DFT results

HSE06 run on rhombohedral NiCoRu2 in R-3m, #166, (11-20) face, 7.8 Å thick film finished: calculated band gap = 0.00 eV
r2SCAN run on MgPt3 in Cmmm finished: a-axis lattice constant = 5.620 Å, unit-cell parameter b = 7.647 Å, c = 2.839 Å